DFT results

| crystal | system | method | remark | isotropic component of the ¹⁷⁷Hf hyperfine tensor [MHz] | axial part (A∥ − A_iso)/2 of the ¹⁷⁷Hf hyperfine tensor [MHz] |
|---|---|---|---|---|---|
| baddeleyite-type hafnium dioxide | (N_O + Cu_i) complex, charge +1, spin 1/2, on the O site with 3 Hf at a mean 2.08 Å, about C1 symmetry, nucleus: Hf with 6 O at 2.05 to 2.25 Å, 1 N at 2.10 Å and 1 Cu at 2.52 Å, 2.52 Å from the atom with the most spin | HSE06 | hardly checked against measurements for such a metal; the isotropic part lacks core polarization | -6.86 | 0.27 |